Calculated properties

At the r2SCAN+rVV10 with HSE06 band edges level, interstitial selenium (Seᵢ) in NaSmSe₂ in R3̄m, no. 166 (remark: further charges may be stable) shows an emission linewidth at 300 K for electron capture by the +2 charge state of 0.58 eV.
According to r2SCAN+rVV10 with HSE06 band edges, nickel substituting for indium (Ni_In) in ordered InAs₀.₅P₀.₅ in I4̄2d, no. 122 has a photoluminescence linewidth at 300 K for recombination of a valence-band hole with the defect in charge state -1 of 0.21 eV.
According to r2SCAN with HSE06 band edges, a tellurium-on-scandium antisite (Te_Sc) in Sc₆TeO₁₂ in R3̄, no. 148 (remark: further charges may be stable) has an emission linewidth at 300 K for electron capture by the +3 charge state of 0.77 eV.
According to r2SCAN with HSE06 band edges, sulfur substituting for oxygen (S_O) in sapphire (Al₂O₃) (remark: further charges may be stable) has an emission linewidth at 300 K for electron capture by the +1 charge state of 0.74 eV.
At the r2SCAN with HSE06 band edges level, potassium substituting for barium (K_Ba) in Ba₂AlNbO₆ in Fm3̄m, no. 225 shows an emission linewidth at 300 K for electron capture by the 0 charge state of 0.60 eV.
At the r2SCAN+rVV10 with HSE06 band edges level, a cesium vacancy (V_Cs) in CsPrS₂ in R3̄m, no. 166 (remark: further charges may be stable) shows an emission linewidth at 300 K for electron capture by the 0 charge state of 0.37 eV.
According to r2SCAN with HSE06 band edges, Dy on Cu's site in Cu2MgSiTeSe3 in Cm (remark: further charges may be stable) has a photoluminescence linewidth at 300 K for recombination of a valence-band hole with the defect in charge state 0 of 0.39 eV.
At the r2SCAN+rVV10 with HSE06 band edges level, bromine substituting for selenium (Br_Se) in cristobalite-like GeSe₂ in I4̄2d, no. 122 (remark: further charges may be stable) shows a photoluminescence linewidth at 300 K for recombination of a valence-band hole with the defect in charge state -1 of 0.42 eV.
According to r2SCAN with HSE06 band edges, lead substituting for bismuth (Pb_Bi) in YBi(PO₄)₂ in I4̄m2, no. 119 has an emission linewidth at 300 K for electron capture by the 0 charge state of 0.71 eV.
According to r2SCAN with HSE06 band edges, lithium substituting for strontium (Li_Sr) in Sr₃ZnPtO₆ in R3̄c, no. 167 (remark: further charges may be stable) has an emission linewidth at 300 K for electron capture by the 0 charge state of 0.54 eV.
According to r2SCAN+rVV10 with HSE06 band edges, oxygen substituting for bromine (O_Br) in ZnBr₂ in I4₁/acd, no. 142 (16d site (0, 0.25, 0.0)) (remark: further charges may be stable) has an emission linewidth at 300 K for electron capture by the 0 charge state of 0.44 eV.
At the r2SCAN with HSE06 band edges level, an oxygen vacancy (V_O) in majindeite (Mg₂Mo₃O₈) (6c site (0.49, 0.51, 0.58)) shows an emission linewidth at 300 K for electron capture by the +2 charge state of 0.48 eV.